{"formula": "TiK2O2S", "sg": "C2/c, No. 15", "xc": "HSE06", "theoretical bandgap energy [eV]": 3.85}
{"formula": "ThRhP", "sg": "I41md", "xc": "PBEsol with the coupling to phonons", "linear specific heat coefficient [mJ/(mol K²)]": 8.29}